{"formula": "amorphous phase of ZrO₂", "case": "reaction Zr-O + HBr → Zr-Br + H-O of one molecule with one Zr-O bond, unreacted host alone, at one 1.94 Å bond selected for a low saddle-point energy, between the attacked Zr (bonded to 6 O) and the leaving O (bonded to 2 Zr, bond angle 150°)", "xc": "r²SCAN+rVV10", "remark": "a learned potential made the glass", "QTAIM charge of the attacked Zr center [e]": 2.65, "partial charge (Bader) on the leaving O [e]": -1.24}